{"compound": "Th3P4-type U3Sb4", "system": "Ta on the U site (TaU), substitution level 1/12", "method": "GGA-PBEsol", "substitution energy [eV]": 1.23}
{"compound": "NaAlSi", "space_group": "P4/nmm", "system": "Zn on the Si site (ZnSi), substitution level 1/8", "method": "r²SCAN", "lattice constant a [Å]": 4.112, "cell length c [Å]": 7.319, "mean distance between the dopant and its 4 nearest neighbours [Å]": 2.551, "change in cell volume per atom [%]": 0.498}
{"compound": "Cd6HgS6Se", "space_group": "R3m", "method": "r²SCAN", "calculated maximum bandgap in the neighbourhood of the Fermi energy [eV]": 0.783, "calculated E_gap (HOMO-LUMO) [eV]": 0.783}
{"compound": "Ti2MoGa2", "space_group": "P4/mbm", "method": "HSE12s", "density of states within about 0.2 eV of the Fermi energy [states/eV per atom]": 0.504}
{"compound": "CeTi2O6(11-20) surface", "space_group": "P-31m", "system": "slab thickness = 5.1 Å", "method": "MGGAC", "valence band maximum below the vacuum level [eV]": 7.39}
{"compound": "PtSbSe", "space_group": "P2_13", "system": "In on the Sb site (InSb), substitution level 1/16", "method": "GGA-PBEsol", "density of states within about 0.4 eV of the Fermi energy [states/eV per atom]": 0.405}
{"compound": "TiS5", "space_group": "Cmcm", "system": "two-dimensional structure, N = 2 layers", "method": "rVV10", "work function φ [eV]": 5.37}
{"compound": "Ga2Al2NP3", "space_group": "P1", "system": "neutral vacant Ga site (VGa) (next to 4 P), 32-atom cell, μi = μi(pure element)", "method": "MS-PBEl", "remark": "doubtful: it includes the strain energy of another functional's geometry", "ΔEf [eV]": 3.95}